Simulation summary

* LiZr2NiIn in Cmmm: MACE-MPA-0 (machine-learned potential) heat of formation -0.23 eV per atom
* Pr3CdC in Pm-3m, no. 221: PBE heat of formation -0.25 eV per atom